Computed values

At the HSE06-D3(BJ)//r2SCAN+rVV10 level, the reaction Cd* + 2 F* + 2 SiH4(g) → Cd vacancy + CdH2(g) + 2 SiH3F(g) at a top Cd atom (originally bonded to 7 F) on CdF2 (111) surface (1.50 nm² surface cell) (remark: r2SCAN+rVV10 missed its lab check on which materials etch) shows an overall reaction energy per atom removed of 2.36 eV.
According to RPBE//r2SCAN+rVV10, the reaction In* + 3 F* + iPrOH(g) → In vacancy + InF2(OiPr)(g) + HF(g) at a top In atom (originally bonded to 6 F) on InF3 (01-12) surface (1.17 nm² surface cell) (remark: r2SCAN+rVV10 missed its lab check on which materials etch) has an overall reaction energy per atom removed of 3.61 eV.
According to ωB97M-V//r2SCAN+rVV10, the reaction Hf* + 4 F* + 3 Ga(NMe2)3(g) → Hf vacancy + HfF(NMe2)3(g) + 3 GaF(NMe2)2(g) at a top Hf atom (originally bonded to 6 F; already out on the surface, 6.3 Å from its lattice site) on fluorinated (-111) surface of monoclinic HfO2 with 18.3 F atoms per nm² (after surface restructuring, in a cell of 1.31 nm²) (remark: r2SCAN+rVV10 missed its lab check on which materials etch; the last uptake includes an O atom's return to its site; the surface has many rebuilt forms, and lower ones may exist; the surface is metastable, as it has a lower form) has an overall reaction energy per atom removed of 3.93 eV.
At the HSE06-D3(BJ)//r2SCAN+rVV10 level, the reaction Sn* + 4 F* + H2O(g) → Sn vacancy + SnF3(OH)(g) + HF(g) at a top Sn atom (originally bonded to 6 F) on SnF4 (001) surface (1.65 nm² surface cell) (remark: r2SCAN+rVV10 missed its lab check on which materials etch) shows an overall reaction energy per atom removed of 4.22 eV.
According to HSE06-D3(BJ)//r2SCAN+rVV10, the etch reaction SrF2(s) + 2 CF3COOH(g) → Sr(CF3COO)2(g) + 2 HF(g) of SrF2 in its bulk form (space group Fm-3m) (remark: only r2SCAN+rVV10 has a lab check's verdict) has an overall reaction energy per atom removed of 3.44 eV.
At the rev-vdW-DF2//r2SCAN+rVV10 level, the reaction Ga* + 3 F* + 3 SiI4(g) → GaI3(g) + 3 SiFI3(g) at the added Ga atom (originally bonded to 6 F) on GaF3(01-12) with one added GaF3 unit (2.01 nm² cell) (remark: r2SCAN+rVV10 missed its lab check on which materials etch) shows an overall reaction energy per atom removed of -1.05 eV.
At the r2SCAN+rVV10 level, the reaction Zr* + 4 F* + 3 Si(CH3)3(OCH3)(g) → ZrF(OCH3)3(g) + 3 SiF(CH3)3(g) at the added Zr atom (originally bonded to 6 F) on β-ZrF4(100) + 1 ZrF4 unit (1.54 nm² surface cell) (remark: this method missed its lab check on which materials etch) shows an overall reaction energy per atom removed of 1.75 eV.
According to rev-vdW-DF2//r2SCAN+rVV10, the reaction Ni* + 2 F* + 2 pyridine(g) → Ni vacancy + NiF2(py)2(g) (py = pyridine) at a top Ni atom (originally bonded to 5 F) on NiF2 (110) surface (1.20 nm² surface cell) (remark: not checked against measurements; a structure isn't fully relaxed; another spin state is close in energy; its electronic state is in doubt) has an overall reaction energy per atom removed of 1.10 eV.
According to r2SCAN+rVV10, the reaction Pb* + 2 F* + 2 HCOOH(g) → Pb vacancy + Pb(HCOO)2(g) + 2 HF(g) at a top Pb atom (originally bonded to 7 F) on β-PbF2 (111) surface (1.35 nm² surface cell) (remark: this method missed its lab check on which materials etch; may include a rearrangement of the surface; the vacancy's form may be peculiar to r2SCAN+rVV10) has an overall reaction energy per atom removed of 2.37 eV.
According to r2SCAN+rVV10, the reaction Cu* + Cl* + C2H6(g) → Cu vacancy + Cu(C2H5)(g) + HCl(g) at a top Cu atom (originally bonded to 3 Cl) on CuCl (110) surface (1.60 nm² surface cell) (remark: this method missed its lab check on which materials etch; the whole slab distorted, so it may not be the real surface) has an overall reaction energy per atom removed of 4.46 eV.
At the ωB97M-V//r2SCAN+rVV10 level, the reaction Mg* + 2 F* + 2 CH3OH(g) → Mg vacancy + Mg(OCH3)2(g) + 2 HF(g) at a top Mg atom (originally bonded to 5 F) on MgF2 (110) surface (1.58 nm² surface cell) (remark: r2SCAN+rVV10 missed its lab check on which materials etch) shows an overall reaction energy per atom removed of 7.29 eV.
At the HSE06-D3(BJ)//r2SCAN+rVV10 level, the etch reaction 1/2 Y2O3(s) + 3 HCl(g) + CH3CN(g) → YCl3(CH3CN)(g) + 1.5 H2O(g) of Y2O3 in its bulk form (space group Ia-3) (remark: only r2SCAN+rVV10 has a lab check's verdict) shows an overall reaction energy per atom removed of -0.12 eV.
According to RPBE//r2SCAN+rVV10, the etch reaction LaCl3(s) + 3 Htfac(g) → La(tfac)3(g) + 3 HCl(g) (tfac = trifluoroacetylacetonate) of LaCl3 in its bulk form (space group P63/m) (remark: only r2SCAN+rVV10 has a lab check's verdict) has an overall reaction energy per atom removed of 0.97 eV.
According to RPBE//r2SCAN+rVV10, the etch reaction ZnCl2(s) + PEt3(g) → ZnCl2(PEt3)(g) of ZnCl2 in its bulk form (space group Pna21) (remark: only r2SCAN+rVV10 has a lab check's verdict) has an overall reaction energy per atom removed of -0.35 eV.
At the RPBE//r2SCAN+rVV10 level, the reaction Fe* + 3 F* + 2 Hhfac(g) → Fe vacancy + FeF(hfac)2(g) + 2 HF(g) at a top Fe atom (originally bonded to 5 F) on FeF3(01-12), fivefold site (1.33 nm² surface cell) (remark: r2SCAN+rVV10 missed its lab check on which materials etch) shows an overall reaction energy per atom removed of 1.96 eV.
According to RPBE//r2SCAN+rVV10, the reaction Ba* + 2 F* + 2 C2H6(g) → Ba vacancy + Ba(C2H5)2(g) + 2 HF(g) at a top Ba atom (originally bonded to 7 F) on BaF2 (111) surface (1.48 nm² surface cell) (remark: r2SCAN+rVV10 missed its lab check on which materials etch) has an overall reaction energy per atom removed of 10.13 eV.
According to rev-vdW-DF2//r2SCAN+rVV10, the etch reaction Ni(s) + 2 HCl(g) + TMEDA(g) → NiCl2(TMEDA)(g) + H2(g) (TMEDA = tetramethylethylenediamine) of bulk Ni crystal (space group Fm-3m) (remark: only r2SCAN+rVV10 has a lab check's verdict) has an overall reaction energy per atom removed of -0.54 eV.
At the rev-vdW-DF2//r2SCAN+rVV10 level, the reaction Co* + 2 F* + 2 SiCl4(g) → Co vacancy + CoCl2(g) + 2 SiFCl3(g) at a top Co atom (originally bonded to 5 F) on CoF2 (110) surface (1.25 nm² surface cell) (remark: r2SCAN+rVV10 missed its lab check on which materials etch; its electronic state is in doubt) shows an overall reaction energy per atom removed of 1.33 eV.
At the ωB97M-V//r2SCAN+rVV10 level, the etch reaction CrF3(s) + 2 CH4(g) → CrF(CH3)2(g) + 2 HF(g) of CrF3 in its bulk form (space group R-3c) (remark: only r2SCAN+rVV10 has a lab check's verdict) shows an overall reaction energy per atom removed of 6.82 eV.
According to ωB97M-V//r2SCAN+rVV10, the reaction Mn* + 2 Cl* + 2 NH3(g) → Mn vacancy + Mn(NH2)2(g) + 2 HCl(g) at a top Mn atom (originally bonded to 5 Cl) on MnCl2(10-14) (1.58 nm² cell) (remark: r2SCAN+rVV10 missed its lab check on which materials etch) has an overall reaction energy per atom removed of 5.86 eV.
According to ωB97M-V//r2SCAN+rVV10, the reaction Sc* + 3 F* + 2 H(Me2amd)(g) → Sc vacancy + ScF(Me2amd)2(g) + 2 HF(g) (Me2amd = N,N'-dimethylacetamidinate) at a top Sc atom (originally bonded to 6 F) on sixfold-coordinated site on ScF3(100) (1.62 nm² surface cell) (remark: r2SCAN+rVV10 missed its lab check on which materials etch; includes a rearrangement of the surface; the vacancy's form may be peculiar to r2SCAN+rVV10) has an overall reaction energy per atom removed of 4.95 eV.
At the HSE06-D3(BJ)//r2SCAN+rVV10 level, the etch reaction YF3(s) + 3 HCOOH(g) → Y(HCOO)3(g) + 3 HF(g) of YF3 in its bulk form (space group Pnma) (remark: only r2SCAN+rVV10 has a lab check's verdict) shows an overall reaction energy per atom removed of 3.87 eV.
According to r2SCAN+rVV10, the etch reaction LaF3(s) + 2 NH3(g) → LaF(NH2)2(g) + 2 HF(g) of LaF3 in its bulk form (space group P-3c1) has an overall reaction energy per atom removed of 7.73 eV.
According to rev-vdW-DF2//r2SCAN+rVV10, the reaction Al* + 3 F* + SiI4(g) → Al vacancy + AlF2I(g) + SiFI3(g) at a top Al atom (originally bonded to 5 F) on α-AlF3(11-20) surface (1.39 nm² surface cell) (remark: r2SCAN+rVV10 missed its lab check on which materials etch) has an overall reaction energy per atom removed of 3.37 eV.